Calculated properties

Task: estimate the revPBE result for NbH2 (Fm-3m) (on the lattice of VH2).
Answer: density of states within about 0.2 eV of the Fermi energy 0.255 states/eV per atom and mean magnitude of the group velocity on the Fermi surface 6.595 10⁵ m/s

Q: What does LDA give for Al3P2As (P3m1)?
A: The polycrystalline shear wave velocity is 3.952 km s⁻¹ and the Debye temperature derived from elastic moduli is 476.4 K.

Q: What does GGA-PBEsol give for LuNi2Ga2 (I4/mmm, tetragonal)?
A: The incompressibility is 119 GPa.

Task: estimate the PET-OMat-S (machine-learned potential) result for inverse perovskite lithium barium fluoride (uniaxially strained by +1% along [001]).
Answer: mean phonon thermal conductivity κ_ph at a temperature of 300 K 2.025 W/m·K, lattice thermal conductivity perpendicular to the c axis at room temperature 2.127 W/m·K, c-axis component of the lattice thermal conductivity tensor at room temperature 1.821 W/m·K and mean phonon thermal conductivity κ_ph at room temperature, excluding phonon-isotope scattering 2.033 W/m·K